Computed values

## thermal ALD of ZrAl3 on Al-terminated D023-ZrAl3(110) from ZrF4, then Al(N(CH3)2)3, then H2, doses: 10 Pa for 2 s then 100 Pa for 10 s then 100 Pa for 10 s, with 5 s purges
a mean-field microkinetic model on rev-vdW-DF2 (worse than guessing on published processes) results
remark: this model missed its lab check; saturation is unsure, as dense layers rebuild the surface; no growth of ZrAl3, with solid C favoured; that may be false, as this functional puts deposition too far uphill; the outcome rests on a by-product's vapour pressure, which is very unsure
net number of Al atoms deposited per unit area per cycle at 300 °C: 0.20 atoms/nm²
net number of Zr atoms deposited per unit area per cycle at 300 °C: 0.065 atoms/nm²

## thermal ALD of CuAl on Al/Cu-terminated η2-CuAl(001) (axes b < c < a) from Cu(P(CH3)3)Cp, then Al(CH3)3, then H2, doses: 10 Pa for 2 s then 100 Pa for 10 s then 100 Pa for 10 s, with 5 s purges
a mean-field microkinetic model on r2SCAN+rVV10//rev-vdW-DF2 (worse than guessing on published processes) results
remark: this model missed its lab check; the precursor already loosens a ligand as it lands; the model has no sink for the precursor's carbon, so any that stays limits growth; saturation is unsure, as dense layers rebuild the surface; the cycles deposit an excess of the co-reactant's metal, off the film's composition, with solid C favoured; the amount may depend on the film's assumed reach; the co-reactant alone keeps depositing its own metal
net number of Al atoms deposited per unit area per cycle at 400 °C: 72 atoms/nm²
net number of Cu atoms deposited per unit area per cycle at 400 °C: 20 atoms/nm²